{"compound": "RuSn₂", "space_group": "No. 140", "system": "lead dopant on a ruthenium site (Pb_Ru), 1 of 8 replaced", "method": "r²SCAN", "energy of substitution [eV]": 1.7}
{"compound": "Ag5Al7", "space_group": "P2/m", "system": "Sn substituting for Al (next to 7 Ag and 5 Al), 1 in 14", "method": "r²SCAN+rVV10", "energy of substitution [eV]": 0.5}
{"compound": "Sn₇Si₉", "space_group": "No. 25", "system": "bismuth dopant on a tin site (Bi_Sn) (site 6 of 7), 1 of 14 replaced", "method": "r²SCAN+rVV10", "energy of substitution [eV]": 1.0}
{"compound": "Lu3Al5O12", "space_group": "Ia-3d", "system": "Y substituting for Lu, 1 in 12", "method": "AM05", "remark": "doubtful: it includes the strain energy of another functional's geometry", "energy of substitution [eV]": -0.3}
{"compound": "Sc₂Cu₂Zn₃", "space_group": "No. 12", "system": "cadmium dopant on a zinc site (Cd_Zn) (12-fold site), 1 of 12 replaced", "method": "GGA-PBEsol", "energy of substitution [eV]": 0.4}
{"compound": "CaMg₈", "space_group": "No. 139", "system": "zinc dopant on a magnesium site (Zn_Mg) (next to 1 Ca and 11 Mg), 1 of 24 replaced", "method": "r²SCAN+D3(BJ)", "energy of substitution [eV]": 0.0}
{"compound": "CrZn₆", "space_group": "No. 139", "system": "indium dopant on a zinc site (In_Zn) (site 1 of 2), 1 of 24 replaced", "method": "LDA", "remark": "doubtful: it includes the strain energy of another functional's geometry", "energy of substitution [eV]": 0.0}
{"compound": "WSn₃S₄Se₄", "space_group": "No. 160", "system": "chlorine dopant on a sulfur site (Cl_S) (next to 3 Sn), 1 of 8 replaced", "method": "SevenNet-l3i5 (machine-learned potential)", "energy of substitution [eV]": -0.7}
{"compound": "D024 TiPt₃", "space_group": "No. 194", "system": "gallium dopant on a platinum site (Ga_Pt) (site 1 of 2), 1 of 24 replaced", "method": "r²SCAN", "energy of substitution [eV]": 0.6}
{"compound": "MgCd₂HgS₄", "space_group": "No. 121", "system": "beryllium dopant on a magnesium site (Be_Mg), 1 of 4 replaced", "method": "HSE", "energy of substitution [eV]": 1.2}
{"compound": "Hf₄IrPd", "space_group": "No. 124", "system": "nickel dopant on a palladium site (Ni_Pd), 1 of 4 replaced", "method": "PET-OMat-S (machine-learned potential)", "energy of substitution [eV]": 0.5}
{"compound": "Pd₂In₃", "space_group": "No. 164", "system": "nickel dopant on an indium site (Ni_In) (6-fold site), 1 of 18 replaced", "method": "HSE", "remark": "doubtful", "energy of substitution [eV]": 1.8}
{"compound": "Ti₆CuGa₂", "space_group": "No. 189", "system": "hafnium dopant on a titanium site (Hf_Ti) (12-fold site), 1 of 18 replaced", "method": "r²SCAN+SOC", "remark": "doubtful: it includes the strain energy of another functional's geometry", "energy of substitution [eV]": 0.1}
{"compound": "Pt₂Al₃", "space_group": "No. 164", "system": "iron dopant on an aluminum site (Fe_Al) (6-fold site), 1 of 18 replaced", "method": "r²SCAN", "energy of substitution [eV]": 1.8}
{"compound": "Cd₄HgS₄Se", "space_group": "No. 1", "system": "arsenic dopant on a sulfur site (As_S) (site 4 of 4), 1 of 16 replaced", "method": "MACE-MPA-0 (machine-learned potential)", "energy of substitution [eV]": 1.1}
{"compound": "CdHg3Zn2S6", "space_group": "P3m1", "system": "Mg substituting for Zn (site 2 of 2), 1 in 6", "method": "HSE", "remark": "doubtful: it includes the strain energy of another functional's geometry", "energy of substitution [eV]": -1.4}
{"compound": "MgHfBi", "space_group": "I4/mmm", "system": "Ti substituting for Hf, 1 in 10", "method": "mBEEF", "remark": "doubtful: it includes the strain energy of another functional's geometry", "energy of substitution [eV]": 0.0}
{"compound": "Au", "space_group": "Fm-3m", "system": "Rh substituting for Au, 1 in 27", "method": "HSE", "remark": "doubtful", "energy of substitution [eV]": 0.3}
{"compound": "MnAl12", "space_group": "Im-3", "system": "Re substituting for Mn, 1 in 4", "method": "r²SCAN", "energy of substitution [eV]": -1.0}
{"compound": "Sc₂MoAl₃", "space_group": "No. 166", "system": "niobium dopant on a scandium site (Nb_Sc), 1 of 16 replaced", "method": "GGA-PBEsol", "energy of substitution [eV]": 0.7}
{"compound": "ZrWO4", "space_group": "I41/amd", "system": "Nb substituting for Zr, 1 in 4", "method": "r²SCAN", "energy of substitution [eV]": 3.3}
{"compound": "1T-HfTe2", "space_group": "P-3m1", "system": "Cd substituting for Hf, 1 in 9", "method": "r²SCAN+D3(BJ)", "energy of substitution [eV]": 3.0}
{"compound": "CsLaTe₂", "space_group": "No. 160", "system": "arsenic dopant on a tellurium site (As_Te) (site 1 of 2), 1 of 14 replaced", "method": "GGA-PBEsol", "energy of substitution [eV]": 2.1}
{"compound": "RuNiGaAl", "space_group": "No. 47", "system": "silicon dopant on an aluminum site (Si_Al), 1 of 8 replaced", "method": "HSE", "energy of substitution [eV]": 0.7}
{"compound": "Ag₂Ga₂SeTe₃", "space_group": "No. 5", "system": "phosphorus dopant on a tellurium site (P_Te) (site 2 of 2), 1 of 12 replaced", "method": "r²SCAN+D3(BJ)-ATM", "energy of substitution [eV]": 1.0}
{"compound": "stannite-type Cu₂HgGeS₄", "system": "vanadium dopant on a mercury site, 1 of 5 replaced", "method": "HSE", "remark": "doubtful: it includes the strain energy of another functional's geometry", "energy of substitution [eV]": -1.7}
{"compound": "CoPt₆In", "space_group": "No. 47", "system": "nickel dopant on a cobalt site (Ni_Co), 1 of 4 replaced", "method": "MACE-MPA-0 (machine-learned potential)", "energy of substitution [eV]": 0.0}
{"compound": "Hg4SiSe6", "space_group": "Cc", "system": "Al substituting for Si, 1 in 4", "method": "HSE", "remark": "doubtful: a missing or small moment may come from starting with too little spin, or none", "energy of substitution [eV]": 0.4}
{"compound": "GeSi₇", "space_group": "No. 51", "system": "aluminum dopant on a silicon site (Al_Si) (site 4 of 5), 1 of 28 replaced", "method": "PET-OMAD-S (machine-learned potential)", "energy of substitution [eV]": 0.6}
{"compound": "Ta₂NbN₃", "space_group": "No. 194", "system": "titanium dopant on a tantalum site (Ti_Ta), 1 of 16 replaced", "method": "mBEEF", "remark": "doubtful: it includes the strain energy of another functional's geometry", "energy of substitution [eV]": -1.2}
{"compound": "Fe₃Co₅", "space_group": "No. 99", "system": "nickel dopant on a cobalt site (Ni_Co) (site 1 of 5), 1 of 20 replaced", "method": "GGA-PBEsol", "energy of substitution [eV]": 0.1}
{"compound": "ScHfN2", "space_group": "P63/mmc", "system": "C substituting for N, 1 in 16", "method": "MACE-MPA-0 (machine-learned potential)", "energy of substitution [eV]": 2.2}